DFT-r2SCAN run on IrIn2, (110) film, about 9 Å thick (remark: doubtful) finished: mean density of states in a window of roughly ±0.2 eV centred on EF = 0.442 states/eV per atom
DFT-r2SCAN run on Sc2YTe4 [C2/m], (001)-oriented surface, 6.4 Å film finished: mean density of states in a window of roughly ±0.2 eV centred on EF = 0.502 states/eV per atom
DFT-PBEsol run on RuRh2Ga3 [P4/mmm], (110) surface, 8.5 Å film finished: mean density of states in a window of roughly ±0.2 eV centred on EF = 0.599 states/eV per atom
r2SCAN+rVV10 run on Y4ZnGa3 [Imm2], (100) surface, 9.9 Å film finished: mean density of states in a window of roughly ±0.2 eV centred on EF = 0.902 states/eV per atom
r2SCAN+rVV10 run on SnPdAuAg [F-43m], (110)-oriented surface, 13.8 Å film finished: mean density of states in a window of roughly ±0.2 eV centred on EF = 0.326 states/eV per atom
HSE12s run on Cu2GeTe3 [Imm2] finished: mean density of states in a window of roughly ±0.2 eV centred on EF = 0.072 states/eV per atom
DFT-HSE06 run on half-Heusler SnAuTm finished: mean density of states in a window of roughly ±0.2 eV centred on EF = 2.700 states/eV per atom, DOS spin polarization near EF = -93.73 %, maximum atom-resolved spin moment = 1.722 μB
DFT-PBEsol run on AlPt5 [Cmmm] finished: mean density of states in a window of roughly ±0.2 eV centred on EF = 0.792 states/eV per atom, Hill-averaged shear modulus GH = 82.58 GPa, E_VRH = 224.3 GPa, νH = 0.358, longitudinal acoustic velocity (polycrystalline average) = 4.452 km s⁻¹, transverse sound velocity vt of the polycrystalline aggregate = 2.093 km s⁻¹
DFT-r2SCAN run on SnCo2Zr2 [Cmmm], (110)-oriented surface, 3.7 Å film (remark: doubtful) finished: mean density of states in a window of roughly ±0.2 eV centred on EF = 0.882 states/eV per atom
DFT-r2SCAN run on Ir8W [I4/mmm], (001)-oriented surface, 5.8 Å film finished: mean density of states in a window of roughly ±0.2 eV centred on EF = 1.210 states/eV per atom
optB88-vdW run on Ga5Rh6Sc [Cmmm], (010)-oriented surface, 12.8 Å film finished: mean density of states in a window of roughly ±0.2 eV centred on EF = 0.382 states/eV per atom
optB88-vdW run on Ag7Al3 [P-1] (remark: doubtful) finished: mean density of states in a window of roughly ±0.2 eV centred on EF = 0.233 states/eV per atom
DFT-r2SCAN run on InAu2Pd [I-4m2], (100)-oriented surface, 8.2 Å film finished: mean density of states in a window of roughly ±0.2 eV centred on EF = 0.379 states/eV per atom
DFT-PBEsol run on CoPt2Ni4, (100) film, about 8 Å thick (on the ordered crystal's own axes), with Fe for the outermost Pt finished: mean density of states in a window of roughly ±0.2 eV centred on EF = 1.331 states/eV per atom, DOS spin polarization near EF = -68.28 %, maximum atom-resolved spin moment = 2.942 μB
DFT-PBEsol run on Mg4Pd3Au [R-3m], (11-20) surface, 11.2 Å film finished: mean density of states in a window of roughly ±0.2 eV centred on EF = 0.361 states/eV per atom
r2SCAN+rVV10 run on Au2NiMo [P4mm] finished: mean density of states in a window of roughly ±0.2 eV centred on EF = 0.668 states/eV per atom, ⟨vF⟩ = 4.055 10⁵ m/s
DFT-r2SCAN run on AuPdZr4 [P4/mmm], (110)-oriented surface, 4.7 Å film finished: mean density of states in a window of roughly ±0.2 eV centred on EF = 1.241 states/eV per atom
r2SCAN+SOC run on InTi4C2P [P-6m2], (11-20)-oriented surface, 4.7 Å film finished: mean density of states in a window of roughly ±0.2 eV centred on EF = 0.611 states/eV per atom
DFT-PBEsol run on NiLaGe [P4/nmm], (100)-oriented surface, 4.2 Å film finished: mean density of states in a window of roughly ±0.2 eV centred on EF = 1.121 states/eV per atom
DFT-PBEsol run on Ru3GeSi2 [P4/mmm], (110)-oriented surface, 8.3 Å film finished: mean density of states in a window of roughly ±0.2 eV centred on EF = 0.537 states/eV per atom
DFT-HSE06 run on Ca6AuZn5 [Cmmm], (100) surface, 7.7 Å film finished: mean density of states in a window of roughly ±0.2 eV centred on EF = 0.641 states/eV per atom
DFT-r2SCAN run on half-Heusler PdMgSb, (110)-oriented surface, 6.6 Å film finished: mean density of states in a window of roughly ±0.2 eV centred on EF = 0.659 states/eV per atom
DFT-HSE06 run on PtIrCaSi2 [P4/nmm], (100)-oriented surface, 4.1 Å film finished: mean density of states in a window of roughly ±0.2 eV centred on EF = 0.212 states/eV per atom
r2SCAN+SOC run on La5P4S [I4/mmm] finished: mean density of states in a window of roughly ±0.2 eV centred on EF = 0.215 states/eV per atom